clean Mo(110), N atom (bonded to 3 F, and to Mo of the surface) of intact adsorbed NF3, surface concentration Γ = 0.89 nm⁻²
functional: r2SCAN+rVV10
remark: at best metastable, as a reacted form is lower
N-F bond length (min): 1.39 Å
largest bond length d(N–F): 1.41 Å
N(adsorbate)-Mo(surface) bond distance: 2.29 Å
height h above the top non-H atom of the adsorbate-free slab: 2.4 Å